First-principles data

TiCuSi in P6_3/mmc was studied in DFT-HSE06, where its ΔE_f equals -0.5 eV per atom.